Simulation summary

[r²SCAN] KNa2Ag3P2 (space group R-3m): r2SCAN gap without SOC = 0.88 eV
[r²SCAN] TlBrF (space group Pm): r2SCAN gap without SOC = 1.93 eV
[r²SCAN] Ca3BiBr3 (space group Pm-3m): r2SCAN gap without SOC = 1.93 eV
[r²SCAN] BaAg2GeSe3S (space group Cm): r2SCAN gap without SOC = 0.52 eV
[r²SCAN] CsPbInF6 (space group Imma): r2SCAN gap without SOC = 4.14 eV
[r²SCAN] SrMgF4 (space group I41/a): r2SCAN gap without SOC = 7.67 eV
[r²SCAN] Zr2(PO4)2(SO4) (space group Cc): r2SCAN gap without SOC = 4.98 eV
[r²SCAN] H (space group Pa-3): r2SCAN gap without SOC = 10.13 eV [measured: H2 (solid, P63/mmc): band gap 15.0 eV (solid molecular hydrogen)]
[r²SCAN] Ca2MgTeO6 (space group P21/c): r2SCAN gap without SOC = 4.11 eV
[r²SCAN] K7O2I3 (space group Cmmm): r2SCAN gap without SOC = 1.65 eV
[r²SCAN] AgInS2 (space group R-3m): r2SCAN gap without SOC = 0.40 eV [measured: AgInS2 (phase not stated): band gap 1.9 eV (300 K, thermal gap)]
[r²SCAN] C13H20BrNO4 (space group P-1): r2SCAN gap without SOC = 3.66 eV
[r²SCAN] Na4BiH (space group C2/m): r2SCAN gap without SOC = 1.13 eV
[r²SCAN] La3Si6N11 (space group P4bm): r2SCAN gap without SOC = 3.45 eV
[r²SCAN] BaCaLaSbO6 (space group P-1): r2SCAN gap without SOC = 4.39 eV
[r²SCAN] Ag3OF (space group P21/c): r2SCAN gap without SOC = 0.30 eV
[r²SCAN] LiCd4Ge5O14(OH) (space group P-1): r2SCAN gap without SOC = 2.57 eV
[r²SCAN] MgC2 (space group P42/mnm): r2SCAN gap without SOC = 2.90 eV
[r²SCAN] MgGaRhO4 (space group P4122): r2SCAN gap without SOC = 2.14 eV
[r²SCAN] CdIn2Se4 (space group I-42m): r2SCAN gap without SOC = 1.24 eV [measured: CdIn2Se4 (α, P-42m): band gap 1.55 eV (indirect, photoconductivity)]
[r²SCAN] C12H21ClO3Sn2 (space group P-1): r2SCAN gap without SOC = 4.53 eV
[r²SCAN] AlSe (space group P63mc): r2SCAN gap without SOC = 1.50 eV
[r²SCAN] C14H14O6 (space group P-1): r2SCAN gap without SOC = 1.72 eV
[r²SCAN] LiP4N7 (space group Pmn21): r2SCAN gap without SOC = 4.83 eV
[r²SCAN] Li2Mo3S4 (space group P1): r2SCAN gap without SOC = 1.58 eV
[r²SCAN] RbUO3Cl (space group P21/m): r2SCAN gap without SOC = 2.10 eV
[r²SCAN] C17H11ClO2 (space group P21): r2SCAN gap without SOC = 2.33 eV
[r²SCAN] NaAgTc2O8 (space group P-3m1): r2SCAN gap without SOC = 2.36 eV
[r²SCAN] Rb2BaSnO4 (space group I-4): r2SCAN gap without SOC = 2.96 eV
[r²SCAN] C8H4K2O4 (space group P21/c): r2SCAN gap without SOC = 3.66 eV
[r²SCAN] TlCaLaCl6 (space group P-31c): r2SCAN gap without SOC = 4.24 eV
[r²SCAN] Sr2CaS3 (space group Immm): r2SCAN gap without SOC = 2.85 eV